[HSE06 hybrid DFT] In2Al3P3Sb2 (R3m) (remark: doubtful): electron effective mass m* = 0.14 m0
[r2SCAN meta-GGA] AgAlC₄P₂N₂ (Cmm2) (remark: doubtful): electron effective mass m* = 1.84 m0
[r2SCAN+SOC] CsGeSbI₆ (P312): electron effective mass m* = 0.87 m0
[DFT-LDA] In2C3N6 (R32): electron effective mass m* = 1.38 m0
[HISS] Hg3ZnS3Te (R3m): electron effective mass m* = 0.10 m0
[HSE06 hybrid DFT] CsAuC₂ (P4₂/mmc): electron effective mass m* = 0.37 m0
[WC] SrZrO₂Se (P4mm): electron effective mass m* = 0.45 m0
[HLE17] AsCl₂Br (P1) (remark: doubtful): electron effective mass m* = 1.00 m0
[AM05] Y₂SeS₂ (C2/c): electron effective mass m* = 0.45 m0
[TASK] CaSnSSe (Pmm2): electron effective mass m* = 0.21 m0
[GGA-PBEsol] CsK₃Ag₂Sb₂ (Pm): electron effective mass m* = 0.30 m0
[GGA-PBEsol] Mg₂CdZn₂O₅ (Imm2): electron effective mass m* = 0.22 m0
[HSE06 hybrid DFT] InGa₄P₄Sb (R3m): electron effective mass m* = 0.16 m0
[r2SCAN+rVV10] KRbLaYTeS₃ (Pm) (remark: doubtful): electron effective mass m* = 0.57 m0
[r2SCAN+D3(BJ)-ATM] strontium carbonate (R3m): electron effective mass m* = 0.88 m0
[LMBJ] InGaAlP₃ (Imm2) (remark: doubtful): electron effective mass m* = 0.42 m0
[LAK] Cs₄TlBr₅ (I4) (remark: doubtful): electron effective mass m* = 0.78 m0
[r2SCAN meta-GGA] Ba2GaO3Br (P4/nmm): electron effective mass m* = 0.38 m0
[DFT-LDA] Hf₃S₄Se₂ (P3m1): electron effective mass m* = 0.54 m0
[GGA-PBEsol] Cd₃ZnTe₃S (Pmm2): electron effective mass m* = 0.06 m0
[r2SCAN meta-GGA] Ba₃NAs (P6₃/mmc): electron effective mass m* = 0.36 m0
[r2SCAN meta-GGA] CsK₂H₆N₃ (Cm): electron effective mass m* = 0.44 m0
[r2SCAN meta-GGA] LiAgS (F-43m): electron effective mass m* = 0.17 m0
[r2SCAN meta-GGA] Li₂ScRhO₄ (P2/m): electron effective mass m* = 1.25 m0
[DFT-LDA] CsMgCuSe2 (Cmme): electron effective mass m* = 0.34 m0
[r2SCAN+SOC] NaHgPS₄ (I-4): electron effective mass m* = 0.49 m0
[AK13] Na₂ScInI₆ (R3): electron effective mass m* = 2.32 m0
[rVV10] Rb₂Ca₂H₄ClF (I4/mmm): electron effective mass m* = 0.53 m0
[GGA-PBEsol] Rb₄HgP₂ (R-3m): electron effective mass m* = 0.28 m0
[r2SCAN meta-GGA] YZr₂NbO₈ (I-4): electron effective mass m* = 2.05 m0
[BLYP+D3(BJ)] Mg₂Hg₂ZnS₅ (Cm): electron effective mass m* = 0.17 m0
[HLE16] In2Ga2SeS3 (Pm): electron effective mass m* = 0.76 m0